formula & space group & theory & remark & energy relative to the composition-weighted average of SrW$_{2}$S$_{6}$ and SrMo$_{2}$S$_{6}$ in their C2/m forms [meV/atom] \\
\hline
Sr$_{2}$Mo$_{3}$WS$_{12}$ & C2, #5 & mBEEF & doubtful: it includes the strain energy of another functional's geometry & -1.638 \\
Sr$_{2}$MoW$_{3}$S$_{12}$ & C2, #5 & r2SCAN & - & -1.082 \\
SrMoWS$_{6}$ & C2, #5 & mBEEF & doubtful: it includes the strain energy of another functional's geometry & -2.921 \\